Computed values

[r2SCAN meta-GGA] CaLaIr3Rh (R-3m): atomic volume = 18.5 Å3/atom
[PBEsol+DMFT] ZnRhTe (F-43m), -2.4% isotropic strain within the (110) plane: max. long-lived d moment (PM state) = 0.053 μ_B, largest equal-time local magnetic moment of any d shell = 1.063 μ_B, quasiparticle mass enhancement factor m*/mb = 1.076
[TASK] SiBr3 (R-3): electron effective mass m* = 2.41 m_e
[HSE06 hybrid DFT] SrLi2Ag (Cmcm): ΔEf = -0.14 eV atom⁻¹